Calculated properties

At the r2SCAN meta-GGA level, Y6InBiO2 (Fm-3m) (+1% axial strain along [110] at fixed cross-section) shows a lowest optical phonon at the zone centre (negative if imaginary) of 59.66 cm⁻¹. According to GFN1-xTB (tight binding), SnGe (C2/m) (at 2 GPa) has a lowest optical phonon at the zone centre (negative if imaginary) of 29.29 cm⁻¹. At the PET-OMat-S (machine-learned potential) level, Mg2CdZn2Se5 (R3m) shows a lowest optical phonon at the zone centre (negative if imaginary) of 26.29 cm⁻¹, a mean lattice thermal conductivity at 300 K of 5.280 W/(m K), a lattice thermal conductivity across the c axis at 300 K of 6.221 W/(m K) and a mean lattice thermal conductivity at 300 K with a single isotope of each element of 5.481 W/(m K). According to MACE-MPA-0 (machine-learned potential), MgAs4O8 (P-1) has a lowest optical phonon at the zone centre (negative if imaginary) of -93.79 cm⁻¹. According to HSE06 hybrid DFT, Li3Tl (Fm-3m) (+0.5% biaxial strain in the (111) plane) has a lowest optical phonon at the zone centre (negative if imaginary) of 180.1 cm⁻¹. According to HSE06 hybrid DFT, W2VB4 (Immm) has a lowest optical phonon at the zone centre (negative if imaginary) of 141.8 cm⁻¹. At the HISS level, ZnHfBi (P4/nmm) shows a lowest optical phonon at the zone centre (negative if imaginary) of 70.32 cm⁻¹. According to r2SCAN meta-GGA, kotulskite (PdTe) (P63/mmc) has a lowest optical phonon at the zone centre (negative if imaginary) of 72.83 cm⁻¹.